At the DFT-r2SCAN level, Li4AlNbO6 in C2 shows a hole effective mass m_h* at 9° from the (001) normal of 1.3 m_e, an effective hole mass along a direction 9° from the a axis of 3.1 m_e and a m*_h,b of 5.5 m_e. At the DFT-r2SCAN level, BaSi2O2N2 in #60 shows a hole effective mass along a of 2.1 m_e, a m*_h,b of 2.6 m_e and a c-axis hole effective mass of 2.8 m_e. According to DFT-r2SCAN, La3CuSnS7 in #173 has an ab-plane hole mass of 1.5 m_e and a c-axis hole effective mass of 6.4 m_e. According to r²SCAN+U, KNa2BaFeTi3Si4O18 in #1 has a hole effective mass along a of 5.4 m_e. According to r²SCAN+rVV10, HgCd2Se3 in #9 has a hole effective mass m_h* at 16° from the (001) normal of 0.67 m_e, an effective hole mass along a direction 16° from the a axis of 0.73 m_e and a m*_h,b of 0.78 m_e. According to r²SCAN+U+rVV10, Ba2VBr6 in #14 has a m*_h,b of 41 m_e. According to r²SCAN+U+rVV10, MnCr2O8 in #147 has an ab-plane hole mass of 5.9 m_e and a c-axis hole effective mass of 3.2 m_e. According to r²SCAN+rVV10, Cs4P3 in #63 has a hole effective mass along a of 3.0 m_e, a c-axis hole effective mass of 3.1 m_e and a m*_h,b of 6.2 m_e. At the DFT-r2SCAN level, Cu2HfSeS2 in #12 shows a m*_h,b of 0.62 m_e, an effective mass of holes at an angle of 18° to [101] of 1.8 m_e and an effective hole mass along a direction tilted 31° from the c axis of 42 m_e. According to r²SCAN+rVV10, TlBi3O4Cl2 in Amm2 has a hole effective mass along a of 1.2 m_e, a m*_h,b of 2.1 m_e and a c-axis hole effective mass of 15 m_e. According to r²SCAN+rVV10, RbTaH2Cl8 in #2 has an effective mass of holes at an angle of 20° to [110] of 2.6 m_e, an effective mass of holes at an angle of 25° to [1−10] of 6.5 m_e and an effective mass of holes at an angle of 20° to [101] of 26 m_e. According to r²SCAN+U, Ag2FeInO4 in P-3m1 has an ab-plane hole mass of 2.2 m_e and a c-axis hole effective mass of 6.3 m_e.